BEEF-vdW on rescaled rev-vdW-DF2 geometries predicts that atomic H on the Si-terminated hexagonal MoSi2(10-11) surface (H at 1.4 at./nm², strongest binding site) (remark: the same calculation in rev-vdW-DF2 missed its lab check on pure metals) has a hydrogen adsorption energy E$_{ads}$ referenced to gas-phase 1/2 H$_{2}$ (negative values are exothermic) of -0.33 eV. transition-state theory on RPBE//r2SCAN+rVV10 gives the reaction O-SiH2(NEt2)* + N2H4 → O-SiH2(NHNH2)* + HNEt2 (co-reactant's ligand exchange; following O-H* + SiH2(NEt2)2 → O-SiH2(NEt2)* + HNEt2; the grafted Si is bonded to one O of the surface) on α-cristobalite SiO2(101) with 4.9 single silanols per nm² (1.63 nm² cell) (remark: r2SCAN+rVV10 missed its lab check on barriers; a higher saddle may lie on the way) a log10 of the first-order rate constant in s⁻¹ for barrier crossing from the adsorbed state at 300 °C of 1.9 and a log10 of the first-order rate constant in s⁻¹ for barrier crossing from the adsorbed state at 400 °C of 3.3. r²SCAN predicts that (Sr, Ti)-codoped w-AlN with Sr on 8.33% and Ti on 8.33% of cation sites (zero external stress, single Al$_{40}$Sr$_{4}$Ti$_{4}$N$_{48}$ SQS cell, concerted ferroelectric switching via layered hexagonal geometry) (remark: the same calculation in r2SCAN+rVV10 missed its lab check; real films switch at far lower fields) has an intrinsic E$_{c}$ from the steepest slope of the path (forward) of 30.2 MV/cm and a backward intrinsic coercive field (maximum-slope estimate from the switching path) of 29.3 MV/cm. harmonic transition-state theory on RPBE//rev-vdW-DF2 predicts that the reaction Ir(C2H4)2(acac)* + O* → Ir(C2H4)2* + CH3C(O)2CHC(CH3)O* on Ir(111) precovered with 7.4 O per nm² (1.61 nm² cell, acac: acetylacetonate) (remark: only an estimate, as no saddle converged; may be too fast, as any rise to the separated fragments isn't counted) has a log10(k$_{f}$/s⁻¹) at 200 °C, per site at unit coverages of -6.6, a log10(k$_{f}$/s⁻¹) at 300 °C, per site at unit coverages of -2.8 and a log10(k$_{f}$/s⁻¹) at 400 °C, per site at unit coverages of -0.1. r2SCAN-D4//ωB97X-D3(BJ) predicts that the gas-phase dissociation AsMe2(OiPr) → AsMe2 + OiPr (remark: not checked against measurements) has a bond dissociation energy at 0 K of 2.92 eV. transition-state theory on PBEsol gives a single Co adatom on Mo(110) with Cu in a quarter of its top layer (remark: not checked against measurements; functionals disagree on its spin; the added element's arrangement is assumed; the prefactor is assumed, and may be tenfold off) a site-exchange rate per path with a top-layer atom, 25 °C of 0.20 s⁻¹, a site-exchange rate per path with a top-layer atom, 100 °C of 130 s⁻¹, a site-exchange rate per path with a top-layer atom, 250 °C of 220000 s⁻¹ and a site-exchange rate per path with a top-layer atom, 400 °C of 1.5e+07 s⁻¹. r²SCAN gives vacancy-assisted Sb migration in Ru$_{2}$Al$_{3}$ (space group I4/mmm, No. 139) (starting from Sb_Ru + V_Ru, lowest-energy pair with Sb moved to the Al site) (remark: not checked against measurements; the host rearranges differently round the pair and the lone vacancy) a solute–vacancy binding enthalpy at 0 K (positive when the pair is bound) of 0.93 eV. r2SCAN molecular dynamics predicts that one impact of a neutral 50 eV Ar atom on F- and NH-containing amorphous Si$_{3}$N$_{4}$ after atomic rearrangement (incident at 75° from the normal, on a line that passes 0.80 Å from H 0.7 Å above the top and 1.53 Å from N at the top, slab at 0 K, depths below the host's highest atom, negative above it) (remark: one trajectory, not a mean; a learned potential made the glass) has a ΔE$_{pot}$ at 27.3 fs of 6.01 eV, a ΔE$_{pot}$ at 31.9 fs of 3.58 eV, a ΔE$_{pot}$ at 41.2 fs of 3.88 eV, a ΔE$_{pot}$ at 54.8 fs of 13.04 eV, a ΔE$_{pot}$ at 67.2 fs of 6.47 eV and a ΔE$_{pot}$ at 78.4 fs of 7.68 eV. r2SCAN+rVV10 predicts that antipolar orthorhombic (Pbca) ZrO2 with Al on 6.25% of the cation sites and compensating vacancies on 1.56% of the O sites, with the dopants filling adjacent cation planes in turn, normal to the polar phase's b axis (stress-free, Zr30Al2O63 cell) has an average Bader charge of Al of 2.59 e, an average Bader charge of Zr of 2.69 e and an average Bader charge of O of -1.36 e. LAK on r2SCAN geometries predicts that a Ga atom (bonded to 4 O; 3.17 Å from the defect) at an O vacancy holding one H (charge -1; as H on metal; the missing O was bonded to 2 Ga and 1 Zn; nearest metals Ga at 1.5 Å, Ga at 1.7 Å, Zn at 2.3 Å, Ga at 3.2 Å and Ga at 3.3 Å) in amorphous In-Ga-Zn oxide (In:Ga:Zn = 1:3:2) (remark: such values missed their lab check; a learned potential made the glass; metals trap two of the electrons, and in HSE06 such forms are almost never as stable as charge +1) has a ⁷¹Ga quadrupole coupling C_Q (eQV_zz/h) of 17.9 MHz. r2SCAN ΔSCF on HSE06 geometries gives an O atom (bonded to 3 Si at 1.67 to 1.79 Å; bonded to the added Si; 1.3 Å into the amorphous SiO2 from the interface) at Si on C's site (charge +2; 0.3 Å into the 4H-SiC from the interface) in a stack of SiO$_{2}$ on (11$\bar{2}$0) 4H-SiC (remark: atoms' shifts narrowly missed their lab check; one small model of the interface; includes a wider rearrangement of the stack; atoms move off their sites) a ΔE$_{B}$(O 1s) relative to the same atom in the defect-free system of 2.34 eV. r²SCAN predicts that an O atom (bonded to 3 Ga; 2.23 Å from the defect) at an O vacancy holding one H (charge -1; as H on metal; the missing O was bonded to 1 In and 2 Ga; nearest metals Ga at 1.6 Å, In at 1.7 Å, Ga at 2.2 Å, Ga at 3.3 Å and In at 3.4 Å) in amorphous In-Ga-O with In:Ga = 1:5 (remark: not checked against measurements; a learned potential made the glass; metals trap two of the electrons, and in HSE06 such forms are almost never as stable as charge +1; includes a lasting rearrangement of the glass; without the cell's charged background, about 0.2 eV higher per unit of positive charge; with the core hole its sign may differ) has an initial-state O 1s binding energy relative to the average for oxygen in the defect-free film of 0.79 eV and a ΔE$_{B}$(O 1s, initial state) with respect to the same site in the defect-free cell of 0.35 eV. HISS gives a V_O–NH complex near the a-Al$_{2}$O$_{3}$/β-Ga$_{2}$O$_{3}$($\bar{2}$01) interface (depth 1.1 Å in β-Ga$_{2}$O$_{3}$ (from interface 1)) (remark: one site in one model; not checked against measurements) a passivation reaction energy (negative if exothermic) exchanging atoms with N2 molecules and H2 molecules (Fermi level at mid-gap of β-Ga2O3) of -1.19 eV and a passivation reaction energy (negative if exothermic) from NH3, releasing H2 (Fermi level at mid-gap of β-Ga2O3) of 0.03 eV. r2SCAN-D4/SMD//B3LYP-D4 gives the aqueous SiF$_{3}$-OSiH$_{3}$ + H$_{2}$SO$_{4}$ reaction (Si–O cleavage, SiO$_{2}$ cluster model) (explicit solvation by 3 extra waters, 1 molar etchant in preassociated form, associative channel) (remark: this method missed its lab check) a free energy of the Si–O bond-forming transition state TS1 relative to the isolated reactants at 25 °C of 40.7 kJ/mol and a free energy of intermediate 1 (adduct) at 25 °C with respect to the separated reactants of 33.5 kJ/mol. RPBE//r2SCAN+rVV10 gives initially bare amorphous InGaZnO4, after replacing 7.7 O per nm² by 2 Cl each (1.16 nm² cell) (remark: a rebuilt layer, which a real surface needn't reach; one patch of a glass that a learned potential made) a vacuum-level shift ΔE$_{vac}$ from the unmodified surface, with the slab-interior potential as reference of 1.85 eV. HSE06 on r2SCAN geometries predicts that an O atom (bonded to 2 In and 2 Zn; 3.13 Å from the defect) at an O vacancy (charge +2; the missing O was bonded to 2 In and 2 Zn; nearest metals Zn at 2.3 Å, Zn at 2.4 Å, In at 2.5 Å, In at 2.6 Å and Zn at 2.9 Å) in amorphous In-Zn-O with In:Zn = 1:3 (remark: such values missed their lab check; a learned potential made the glass) has an oxygen-17 quadrupolar coupling C_Q of 1.97 MHz. RPBE-D3//r2SCAN+rVV10 predicts that NO on unpassivated GaAs(110) (coverage 0.74 × 10¹⁴ cm⁻², molecular state) (remark: the same calculation in r2SCAN+rVV10 missed its lab check) has an adsorption energy (negative if bound) of -0.41 eV. HSE06 on r2SCAN geometries gives an O atom (bonded to 3 Ga; 3.69 Å from the defect) at an O vacancy holding one H (charge +1; as H on metal; the missing O was bonded to 3 Ga; nearest metals Ga at 1.9 Å, Ga at 2.2 Å, Ga at 2.2 Å, Ga at 3.2 Å and Ga at 3.4 Å) in Ga$_{2}$O$_{3}$ in the amorphous phase (remark: such values missed their lab check; a learned potential made the glass) an oxygen-17 quadrupolar coupling C_Q of 5.80 MHz. HSE gives interstitial N near the a-Al$_{2}$O$_{3}$/a-InGa$_{3}$Zn$_{2}$O$_{8}$ interface (0.7 Å into the amorphous InGa3Zn2O8 from interface 2, bonded to 1 In + 2 O at charge +3, bonded to 1 Ga + 1 O + 2 Zn at charge -1) (remark: one site in one model; includes a wider rearrangement of the stack; not converged with the cell's size; this method missed its lab check; includes rebonding) a vertical transition level relative to the a-InGa$_{3}$Zn$_{2}$O$_{8}$ valence band maximum, q = +3 → +2 of 3.25 eV, a structural relaxation energy after vertical charging, q = +3 to q = +2 of 1.52 eV and a mass-weighted distortion ΔQ (+3/+2) of 15.4 amu^½ Å. rev-vdW-DF2 predicts that the dissociation of adsorbed AlCl$_{2}$ into adsorbed AlCl and Cl on Al/Co-terminated CoAl(110) with 5.5 preadsorbed P atoms per nm² (supercell area of 0.91 nm²) (remark: the saddle has no imaginary mode on a rigid slab; the surface itself rearranges) has a transition-state Al–Cl bond length for the bond being broken of 3.19 Å, a net atomic Bader charges summed over the adsorbate in the transition state of 0.31 e and a zero-point vibrational energy correction to the forward reaction barrier of -0.01 eV. r2SCAN ΔSCF predicts that C on O's site next to Y on Zr's site in HfZrO4 (space group Pc) (polar orthorhombic phase, Hf and Zr in alternate (001) planes, charge +1, on the O site with 2 Zr at 2.04 to 2.16 Å and 1 Hf at 2.13 Å, atom: Hf with 6 O at 2.01 to 2.27 Å and 1 C at 2.11 Å, 2.1 Å from the defect) (remark: such values missed their lab check, which had only other elements; the frozen core may make Hf's shifts 10 to 20% too large) has a Hf 4f core-level binding energy shift from the defect-free crystal of -0.62 eV, an initial-state term of ΔE$_{B}$(Hf 4f) (defective minus perfect crystal) of -0.43 eV and a final-state contribution to the Hf 4f core-level shift relative to the perfect crystal of -0.19 eV. LAK on r2SCAN geometries predicts that a Ga atom (bonded to 4 O; 3.99 Å from the defect) at interstitial H (charge -1; as H on metal; nearest metals Ga at 1.7 Å, In at 1.9 Å, In at 2.9 Å, In at 3.2 Å and Ga at 3.6 Å) in amorphous In-Ga oxide (In:Ga = 2:1) (remark: such values missed their lab check; a learned potential made the glass; usually not the lowest form at this charge) has a ⁷¹Ga quadrupole coupling C_Q (eQV_zz/h) of 13.2 MHz. optB88-vdW on rev-vdW-DF2 geometries gives an ordered monolayer of the thiol C6H5F9S (R-SH → RS* + H*, R = 1H,1H,2H,2H-perfluorohexyl, H* on a surface anion) on unmodified GaN (10$\bar{1}$0) surface (2-molecule cell, 2.43 molecules/nm²) (remark: not checked against measurements) a SAM formation energy per molecule vs the unfunctionalized surface and gas-phase precursor (negative if exothermic) of -3.42 eV. HSE predicts that Ag on a lattice site (AgC) in C (space group Fd$\bar{3}$m, No. 227) (charge 0, spin 3/2, about Td symmetry, nucleus: C with 3 C at 1.49 Å and 1 Ag at 1.90 Å, 1.9 Å from the atom with the most spin, mean of 4 alike) has an isotropic ¹³C hyperfine coupling constant of 19.6 MHz, a b(¹³C) (where A∥ = a + 2b) of 16.9 MHz, a local spin population from Voronoi analysis of 0.416 electrons, a s-orbital spin population in the atom's PAW sphere of 0.017 electrons and a p contribution to the site's PAW-sphere spin magnetisation of 0.277 electrons. DD-r2SCAN gives Mo on Sn's site in rutile SnO2 (space group P42/mnm) (net spin 1 μB at charge +1 and 2 μB at charge 0) (remark: such values missed their lab check) a vertical emission energy for radiative electron capture at charge state +1 of 0.10 eV, an E$_{opt}$ (vertical), electron photoionization to the conduction band from charge 0 of 1.89 eV, a vertical optical emission energy, defect to valence band, charge 0 before capture of 2.10 eV and a vertical valence-band-to-defect transition energy, initial charge +1 of 3.89 eV. r²SCAN gives an O vacancy with 2 F atoms added near the interface between orthorhombic Hf$_{0.5}$Zr$_{0.5}$O$_{2}$(100) and amorphous Al$_{2}$O$_{3}$ (a-Al$_{2}$O$_{3}$ side of interface 1, d = 0.7 Å) (remark: one site in one model; a lower structure may be missing; not checked against measurements) a binding energy (positive if bound) relative to 2 free F atoms (Fermi level at the VBM of orthorhombic Hf0.5Zr0.5O2) of 5.79 eV and a binding energy (positive if bound) relative to 2 free F atoms (Fermi level at mid-gap of orthorhombic Hf0.5Zr0.5O2) of 9.65 eV. harmonic transition-state theory on RPBE//rev-vdW-DF2 predicts that the reaction Ti(N(CH3)2)2Cl2* → Ti(N(CH3)2)2Cl* + Cl* on Si-terminated C54-TiSi2(111) precovered with 3.7 N(CH3)2 per nm² (supercell area of 1.36 nm²) (remark: the saddle has no imaginary mode on a rigid slab; the surface itself rearranges; the layer rearranges into a higher form than its reference, and a lower one may exist; may be too fast, as any rise to the separated fragments isn't counted; the reactant is unbound in this method, so this means little) has a log10 k$_{fwd}$ (s⁻¹) at 200 °C of -32.1, a log10 k$_{fwd}$ (s⁻¹) at 300 °C of -24.7 and a log10 k$_{fwd}$ (s⁻¹) at 400 °C of -19.5. LC-ωPBE-D3(BJ)/SMD//B3LYP-D4 gives the aqueous Si(GeH$_{3}$)(OH)$_{2}$-GeH$_{3}$ + HF reaction (Si–Ge cleavage, SiGe cluster model) (4 extra explicit H2O, [etchant] = 1 M, associative pathway) (remark: this method missed its lab check; the change with temperature is unreliable; ωB97M-V's barriers for Ge and SiGe are far above those from measured etch rates) a log10 of the Eyring rate constant per bond (s⁻¹) at 80 °C and 1 M etchant of 1.0. rev-vdW-DF2 predicts that the decomposition of surface-bound CH$_{3}$CH$_{2}$I to surface-bound CH$_{2}$CH$_{2}$I and H on Rh(111) with 3.0 coadsorbed PF$_{3}$ per nm² (supercell area of 1.01 nm²) (remark: this method missed its lab check on clean surfaces' barriers; further bonds break past the saddle) has an activation barrier relative to the adsorbed reactant of 0.87 eV and a TS energy shift, covered minus clean surface, gas-referenced of 0.59 eV. HSE06 ΔSCF gives an In atom (bonded to 4 O at 2.12 to 2.16 Å and 1 S at 2.55 Å; bonded to the added S; 0.7 Å into the amorphous Al2O3 from the interface) at an O vacancy with added S (charge 0; 1.6 Å into the amorphous InGaZnO4 from the interface) in a stack of amorphous Al2O3 on amorphous InGaZnO4 (remark: atoms' shifts narrowly missed their lab check; one small model of the interface) a ΔE$_{B}$(In 3d) relative to the same atom in the defect-free system of 0.00 eV. r2SCAN on HSE06 geometries predicts that a F–Sc defect pair (FO–ScHf) in monoclinic HfO$_{2}$ (space group P2$_{1}$/c, No. 14) (charge state +1, total spin 1/2, O site with CN = 3 (avg. O–Hf 2.08 Å), point group ≈ C1) has an integrated spin density summed over all F sites of 0.01 electrons, an integrated spin density summed over all Hf sites of -0.04 electrons, an integrated spin density summed over all O sites of 1.05 electrons and an integrated spin density summed over all Sc sites of -0.01 electrons. PBEsol on r2SCAN geometries predicts that vacancy-assisted Mg migration in HfC (space group Fm$\bar{3}$m, No. 225) (substituting for Hf, as a complex with a vacant Hf site) (remark: not checked against measurements; a lower path may be missing; activation energies built on it missed their lab check) has an activation energy for migration in three dimensions of 5.05 eV and a highest transition-state energy among the impurity hops, referenced to the ground-state impurity–vacancy complex of 2.42 eV.